Simulation summary

compound; space group; method; remark; calculated band gap [eV]
C14H6K2O18Tb2; P-1, triclinic; hybrid DFT (HSE06); 4f levels left out; 4.53
Ca2PbCl6; P-31m; hybrid DFT (HSE06); -; 5.25
Sr3ZnSb2O9; P-3m1; hybrid DFT (HSE06); -; 2.51
Cs2LiAlBr6; Fm-3m; r2SCAN+rVV10; -; 3.08
V3C2; R-3c, rhombohedral; DFT (r2SCAN); -; 0.00
Ti10Ge3As3; P-62m, hexagonal; DFT (r2SCAN); -; 0.00
Y2MnRh3Ge4; P-4m2; DFT (r2SCAN); -; 0.00
PdN2F2; C2/m, monoclinic; hybrid DFT (HSE06); -; 3.04
C12H19N3O3; P2_1, monoclinic; r2SCAN+rVV10; -; 4.43
ScOF; P4_12_12, tetragonal; DFT (r2SCAN); -; 4.79
Y2Pt4In3Sn; P-4m2, tetragonal; DFT (r2SCAN); -; 0.00
Cs2Sb4O11; C2/m; hybrid DFT (HSE06); -; 3.80
TlHIF7; P-1, triclinic; hybrid DFT (HSE06); -; 5.71
Cs2ReO2S2; C2/c; r2SCAN+rVV10; -; 0.75
KTb(C2O4)(SO4)·H2O; P2_1/c, monoclinic; r2SCAN+rVV10; 4f levels left out; 3.76
ordered Ba0.5Ca0.5Se; P4/nmm, tetragonal; r2SCAN+rVV10; -; 2.22